When holmium orthophosphate (HoPO$_4$) (I4$_1$/amd, tetragonal) is calculated with PBEsol, the largest spin moment on one atom is 3.871 μB.
When Pt$_8$W (I4/mmm, tetragonal) is calculated with WC, the density of states within about 0.2 eV of the Fermi level is 0.919 states/eV per atom.
When silver aluminium sulfide (AgAlS$_2$) (Pna2$_1$, orthorhombic) is calculated with HISS, the calculated smallest direct gap is 3.894 eV. In experiments on AgAlS2 (chalcopyrite, I-42d), the band gap is 3.13 eV.
We ran MS0 on the $\mathrm{Al_{Mg}}$ defect in ordered Mg$_{0.5}$Zn$_{0.5}$La$_2$ (P4/mmm, tetragonal) (1 out of 4) and found that its density of states within about 0.4 eV of the Fermi level is 1.156 states/eV per atom.
We ran PBEsol on the $\mathrm{Vac_{Ti}}^{×}$ defect (next to 8 Ru) in Al$_3$Ru$_8$Ti$_5$ (P2/m, monoclinic) (supercell size: 32 atoms, reference: pure elements) and found that its defect formation energy is 5.20 eV.
We ran HSE06 on the $\mathrm{Te_{S}}$ defect (next to 4 Cd) in Cd$_4$HgS$_2$Se$_3$ (P1, triclinic) (1 out of 6) and found that its calculated widest gap near the Fermi level is 1.223 eV and its calculated gap between filled and empty levels is 1.223 eV.
We ran r²SCAN on the $\mathrm{Bi_{Te}}$ defect in Ag$_2$GeHgS$_3$Te (Cm, monoclinic) (1 out of 4) and found that its net spin moment of the cell is 1 μB and its largest spin moment on one atom is 0.278 μB.
When hafnium dodecaboride (HfB$_{12}$) (Fm$\bar{3}$m, cubic) is calculated with TM, the volume is 7.6 Å³/atom.
We ran PET-OMat-S (machine-learned potential) on Ag$_5$Cu$_3$(11$\bar{2}$0) surface (R3m, rhombohedral) (t$_{film}$ = 7.0 Å) and found that its surface energy is 0.96 J/m2.
When ordered Sr$_{0.2}$Ca$_{0.8}$O(010) surface (C2/m, monoclinic) (t$_{film}$ = 6.8 Å) is calculated with HSE06, the calculated band gap is 3.27 eV.
We ran r²SCAN+rVV10 on the $\mathrm{Hf_{In}}$ defect in rock-salt indium(III) phosphide (Fm$\bar{3}$m, cubic) (25% Hf-doped) and found that its density of states within about 0.4 eV of the Fermi level is 0.217 states/eV per atom.
We ran PBEsol on Mg$_6$S$_5$Se(010) surface (C2/m, monoclinic) (t$_{film}$ = 5.5 Å) and found that its electron affinity is 4.01 eV.
We ran r²SCAN on Ca$_3$GaIn$_2$Zn$_9$ (Fmm2, orthorhombic) and found that its density of states within about 0.4 eV of the Fermi level is 0.391 states/eV per atom.
We ran PBEsol on a neutral Al vacancy (site 2 of 2) in In2AlN3 (P3m1) (36-atom cell) (remark: doubtful: the moment doesn't fit the electron count, so bands are partly filled on this k-mesh) and found that its net spin moment of the cell is 2.899 μB and its largest spin moment on one atom is 0.448 μB.
We ran LDA on a neutral Mg-on-Bi antisite in Mg6AuBi2 (P-62m) (27-atom cell, from the pure elements) (remark: doubtful: it includes the strain energy of another functional's geometry) and found that its defect formation energy is 1.58 eV.
When TaNbRu4Rh2 (P4/mmm) is calculated with optB88-vdW, the density of states within about 0.4 eV of the Fermi level is 0.959 states/eV per atom.
When a sheet of Ag2BrI (P63mc) (3 layers) is calculated with LDA (remark: doubtful), the ionization energy is 6.24 eV.
When Hf$_3$O$_8$V (C2/m, monoclinic) is calculated with r²SCAN, the lattice constant a is 9.449 Å, the lattice constant b is 6.336 Å and the lattice constant c is 4.755 Å.
When Cd substituting for Al (site 1 of 3) in LaScAl4 (Pmma) (1 in 16) is calculated with LDA (VWN), the density of states within about 0.4 eV of the Fermi level is 0.622 states/eV per atom.
We ran r²SCAN on the (001) surface of Y4CTe2 (C2/m) (14.6 Å film) and found that its work function is 2.73 eV.
When a neutral F interstitial in FrPbCO3F (P-6m2) (28-atom cell, from the pure elements) is calculated with r²SCAN, the defect formation energy is -0.58 eV.
When a sheet of HfSSe (Cm) (1 layer) is calculated with vdW-DF3-opt2, the energy of formation is -1.48 eV/atom.
When the $\mathrm{Co_{Pt}}$ defect in 1T-platinum(IV) sulfide (11.1% Co-doped) is calculated with PBEsol+DMFT, the largest lasting moment of a d shell in the paramagnet is 0.048 μB and the largest instantaneous moment of a d shell is 1.281 μB.
We ran r²SCAN on a neutral F vacancy (site 2 of 5) in Ag3PtF7 (Cm) (33-atom cell, from the pure elements) (remark: doubtful: it includes the strain energy of another functional's geometry) and found that its defect formation energy is 3.32 eV.